Computed values

Within PBEsol, TiNi4Al5(101) (space group P4/mmm) (11.2-Å-thick slab) is found to have a surface energy of 2.43 J/m2.
Within MS0, Hf3CSb(100) (space group Cmcm) (5.2-Å-thick slab) (remark: doubtful: it includes the strain energy of another functional's geometry) is found to have a surface energy of 2.20 J/m2.
Within PET-OMat-S (machine-learned potential), BaMgAgGa(11-20) (space group R3m) (9.4-Å-thick slab) is found to have a surface energy of 0.53 J/m2.
Within r²SCAN, Co5Pd3(11-20) (space group R3m) (6.5-Å-thick slab) is found to have a surface energy of 1.86 J/m2.
Ba6NiAu(11-20) (space group P-31c) (7.7-Å-thick slab) was studied in r²SCAN, where its surface energy equals 0.44 J/m2.
Within r²SCAN+rVV10, the (11-20) surface of NiCo2Ge2 (space group P-6m2) (7.7 Å film) (remark: not the ground state) is found to have a surface energy of 1.72 J/m2.
Within Stillinger-Weber (force field), Cd2HgTe3(010) (space group Imm2) (20.7-Å-thick slab) is found to have a surface energy of 0.59 J/m2.
Within HSE06, CoB(110) (space group I41/amd) (6.2-Å-thick slab) (remark: doubtful: it includes the strain energy of another functional's geometry) is found to have a surface energy of 2.55 J/m2.
WTi3C4(100) (space group I4/mmm) (8.6-Å-thick slab) was studied in HSE12s (remark: doubtful: it includes the strain energy of another functional's geometry), where its surface energy equals 1.69 J/m2.
ordered HfAs0.5P0.5(10-10) (space group R-3m) (4.3-Å-thick slab) was studied in PBEsol, where its surface energy equals 1.45 J/m2.
The (100) surface of V7Ge (space group I4/mmm) (8.4 Å film) was studied in PBEsol, where its surface energy equals 2.55 J/m2.
Ti2CoAl(11-20) (space group R3m) (8.5-Å-thick slab) was studied in MACE-MPA-0 (machine-learned potential), where its surface energy equals 1.48 J/m2.
Within r²SCAN, the (010) surface of Ba3TcO6 (space group C2/m) (9.0 Å film) is found to have a surface energy of 0.82 J/m2.
Within r²SCAN+SOC, LaVO4(001) (space group I41/a) (8.9-Å-thick slab) (remark: doubtful: it includes the strain energy of another functional's geometry) is found to have a surface energy of 0.73 J/m2.
The (10-10) surface of Y3Pd2Sn3 (space group P-62m) (13.1 Å film) was studied in HSE06 (remark: doubtful: it includes the strain energy of another functional's geometry), where its surface energy equals 1.32 J/m2.
La3In2Ga2(010) (space group C2/m) (6.2-Å-thick slab) was studied in HSE12 (remark: doubtful: it includes the strain energy of another functional's geometry), where its surface energy equals 0.98 J/m2.
ZnSnPSb(010) (space group Cc) (4.2-Å-thick slab) was studied in vdW-DF-C09 (remark: doubtful: it includes the strain energy of another functional's geometry), where its surface energy equals 0.67 J/m2.
Sc4RhGa3(110) (space group P4/mmm) (4.7-Å-thick slab) was studied in PET-OMAD-S (machine-learned potential), where its surface energy equals 1.36 J/m2.
Within r²SCAN, the (110) surface of In2SnS (space group I-42d) (6.6 Å film) is found to have a surface energy of 0.43 J/m2.
Within PBEsol, Ti3CoS6(11-20) (space group R-3) (8.6-Å-thick slab) is found to have a surface energy of 0.81 J/m2.
Within r²SCAN+SOC, La2RuSi(11-20) (space group R3m) (8.4-Å-thick slab) (remark: doubtful: it includes the strain energy of another functional's geometry) is found to have a surface energy of 0.96 J/m2.
HgSnS(11-20) (space group P3m1) (5.9-Å-thick slab) was studied in PBEsol (remark: doubtful: the reference from which the result counts may be unsound), where its surface energy equals 0.22 J/m2.
Within LDA, Sc2InN3(010) (space group Pmmn) (9.1-Å-thick slab) (remark: doubtful: it includes the strain energy of another functional's geometry) is found to have a surface energy of 1.32 J/m2.
TiVAl2(110) (space group P4/mmm) (3.8-Å-thick slab) was studied in SevenNet-l3i5 (machine-learned potential), where its surface energy equals 1.72 J/m2.
Cr2InCl6(11-20) (space group P-31m) (6.2-Å-thick slab) was studied in LDA (remark: doubtful: it includes the strain energy of another functional's geometry), where its surface energy equals 0.29 J/m2.
Ni2SnAs(001) (space group Pmmn) (6.5-Å-thick slab) was studied in mBEEF (remark: doubtful: it includes the strain energy of another functional's geometry), where its surface energy equals 1.00 J/m2.
Zr3Pt2AuAl3(10-10) (space group P-62m) (5.9-Å-thick slab) was studied in SOGGA, where its surface energy equals 2.29 J/m2.
Within PBEsol, BeZn4S3Te2(11-20) (space group R3m) (3.9-Å-thick slab) is found to have a surface energy of 0.20 J/m2.
RbO4I(001) (space group I41/a) (12.9-Å-thick slab) was studied in MACE-MPA-0 (machine-learned potential), where its surface energy equals 0.13 J/m2.
The (100) surface of Ni3Cu (space group Imm2) (4.9 Å film) was studied in PET-OMat-S (machine-learned potential), where its surface energy equals 2.27 J/m2.
Sr6RhSb2(10-10) (space group P-62m) (22.5-Å-thick slab) was studied in r²SCAN, where its surface energy equals 0.42 J/m2.
Within PET-OMat-S (machine-learned potential), Hf2PtSi2(100) (space group P4/mbm) (9.5-Å-thick slab) is found to have a surface energy of 1.83 J/m2.